First-principles data

tetragonal BiCuOSe (bismuth copper oxyselenide) (P4/nmm), N_Se
functional: r2SCAN with HSE06 band edges
number of unpaired spins in charge state 0: 1
number of unpaired spins in charge state -1: 0.00

Mg3V2O8 (R-3m), Mo on V's site
functional: r2SCAN with HSE06 band edges
number of unpaired spins in charge state +1: 0.00
number of unpaired spins in charge state 0: 1

monoclinic Cs₂GeSe₄ (C2/m), (11-1) face, terminated by Cs over Se, from the bulk band edges
functional: r2SCAN+rVV10
ionization potential: 4.32 eV

CaLaNiSi (R3m)
functional: r2SCAN+rVV10
closest Ni–Si contact distance: 2.33 Å
closest La–Ni contact distance: 3.02 Å
closest Ca–Si contact distance: 3.03 Å

tetragonal TaZrSb (I4/mmm), (110) face, terminated by a half-occupied layer of Ta over ZrSb
functional: r2SCAN meta-GGA
surface relaxation Δz of the outer Ta atoms (relative to the slab center, outward positive): -0.26 Å

orthorhombic Tl₅Th₃ (Cmcm), (111) face, terminated by Tl over Tl and Th
functional: r2SCAN meta-GGA
surface relaxation Δz of the outer Tl atoms (relative to the slab center, outward positive): 0.04 Å

Cu3Sb0.25As0.75S4 (I-42m), random alloy
functional: HSE06 hybrid DFT
energy gap to the conduction band edge at the zone-boundary point k = (0.5, 0.5, 0.5): 0.91 eV

wurtzite magnesium telluride, Sb_Te
functional: r2SCAN+rVV10 with HSE06 band edges
number of unpaired spins in charge state +3: 0.00
number of unpaired spins in charge state +2: 1
number of unpaired spins in charge state +1: 0.00
number of unpaired spins in charge state 0: 1
number of unpaired spins in charge state -1: 0.00